Ge₅Sn in I4̄m2, tetragonal was studied in PBEsol, where its softest optical mode frequency at q = 0 (negative if unstable) equals 54.82 cm^-1, its mean κ_lat (T = 300 K) equals 22.49 W m-1 K-1, its in-plane (⊥ c) lattice thermal conductivity at room temperature equals 24.29 W m-1 K-1, its c-axis lattice thermal conductivity at room temperature equals 18.88 W m-1 K-1 and its average lattice thermal conductivity of the isotopically pure crystal at room temperature equals 24.31 W m-1 K-1.
TiS₂ (titanium disulfide) in C2/m, monoclinic was studied in r²SCAN, where its softest optical mode frequency at q = 0 (negative if unstable) equals -34.88 cm^-1.
Zr₃GeO₈ in C2/m, monoclinic was studied in PBEsol, where its softest optical mode frequency at q = 0 (negative if unstable) equals 51.02 cm^-1, its relative permittivity ε_r (electronic contribution, averaged over directions) equals 5.106 and its mean long-wavelength refractive index equals 2.260.
HfNiP in P6̄m2, hexagonal ((0001) in-plane biaxial strain of +1.2%) was studied in PET-OMAD-S (machine-learned potential), where its softest optical mode frequency at q = 0 (negative if unstable) equals 128.3 cm^-1.
beta-mercury sulfide in F4̄3m, cubic (+1% [001] uniaxial strain) was studied in optPBE-vdW, where its softest optical mode frequency at q = 0 (negative if unstable) equals 148.5 cm^-1.
Within HSE06, Pt₂Cu₃ in R3̄m, rhombohedral is found to have a softest optical mode frequency at q = 0 (negative if unstable) of 42.94 cm^-1.
Within PBEsol, SrCuAgGeS3Se in P1 is found to have a softest optical mode frequency at q = 0 (negative if unstable) of 35.66 cm^-1.
LaAlBr₆ in Fm3̄m, cubic was studied in AM05, where its softest optical mode frequency at q = 0 (negative if unstable) equals -38.75 cm^-1.
BaNi2Ga2 in C2/m was studied in MACE-MPA-0 (machine-learned potential), where its softest optical mode frequency at q = 0 (negative if unstable) equals 53.91 cm^-1.
ZnCdAl2Cl8 in P1 was studied in r²SCAN+D3(BJ), where its softest optical mode frequency at q = 0 (negative if unstable) equals 35.02 cm^-1.
Within LDA, InAl₂P₂As in I4̄m2, tetragonal is found to have a softest optical mode frequency at q = 0 (negative if unstable) of 79.33 cm^-1.
Be₂Zn₅S₅Te₂ in R3m, rhombohedral was studied in r²SCAN, where its softest optical mode frequency at q = 0 (negative if unstable) equals 30.50 cm^-1.